{"compound": "amorphous InGaZnO4", "system": "In atom (bonded to 5 O; 3.81 Å from the defect) at an O vacancy holding one H (charge -1; as H on metal; the missing O was bonded to 1 In, 1 Ga and 1 Zn; nearest metals In at 1.5 Å, Ga at 1.6 Å, Ga at 2.6 Å, Ga at 3.5 Å and Ga at 3.6 Å)", "method": "r²SCAN", "remark": "not checked against measurements; a learned potential made the glass; the structure isn't a minimum in HSE06; metals trap two of the electrons, and in HSE06 such forms are almost never as stable as charge +1; without the cell's charged background, about 0.2 eV higher per unit of positive charge; with the core hole its sign may differ", "initial-state In 1s binding-energy shift (relative to its element's mean in the defect-free film) [eV]": 0.10, "initial-state In 1s binding-energy shift (relative to the same atom without the defect) [eV]": 0.01}